PBEsol run on TlAgMnSnBr6 (space group R3) finished: volume = 29.8 Å³ per atom
PBEsol run on ordered In0.5Ga0.25Al0.25Sb (space group No. 160) finished: volume = 31.8 Å³ per atom
r²SCAN+rVV10 run on PtMo2Se2Te4 (space group No. 187), -1% isotropic strain within the (0001) plane finished: volume = 25.1 Å³ per atom
OFR2 run on ZrRhPdAg (space group Pmmm) finished: volume = 16.0 Å³ per atom